Calculated properties

## 2D heterostructure WSe2/MoO3
r²SCAN+rVV10 results
remark: unreliable, as it has next to no gap
binding energy E_b: 13.4 meV/Å^2
interlayer separation: 3.01 Å

## 2D heterostructure HfSeS/BiITe
r²SCAN+rVV10 results
binding energy E_b: 12.3 meV/Å^2
interlayer separation: 3.52 Å
interface dipole (ID): 0.0522 eV

## SnS on PbFI
r²SCAN+rVV10 results
binding energy E_b: 13.1 meV/Å^2
interlayer separation: 3.60 Å
interface dipole (ID): 0.141 eV

## 2D heterostructure WS2/HfSe2
r²SCAN+rVV10 results
binding energy E_b: 15.8 meV/Å^2
interlayer separation: 3.41 Å
interface dipole (ID): -0.0273 eV

## 2D heterostructure PtO2/HfSe3
r²SCAN+rVV10 results
binding energy E_b: 17.2 meV/Å^2
interlayer separation: 3.02 Å
interface dipole (ID): 0.258 eV

## 2D heterostructure MgBr2/antimonene
r²SCAN+rVV10 results
binding energy E_b: 9.07 meV/Å^2
interlayer separation: 3.83 Å
interface dipole (ID): -0.123 eV

## PtSeTe on ZrSSe
r²SCAN+rVV10 results
remark: unreliable, as it has next to no gap
binding energy E_b: 14.7 meV/Å^2
interlayer separation: 3.59 Å
interface dipole (ID): -0.336 eV

## 2D heterostructure GeBi2Te4/MoSe2
r²SCAN+rVV10 results
binding energy E_b: 15.6 meV/Å^2
interlayer separation: 3.58 Å
interface dipole (ID): -0.0263 eV